Computed values

| crystal | space group | theory | G [GPa] | Young's modulus of elasticity [GPa] |
|---|---|---|---|---|
| Fe8N | I4/mmm | DFT (r2SCAN) | 84 | 220 |
| InZnSbTe | P3m1, trigonal | r²SCAN+rVV10 | 19 | 50 |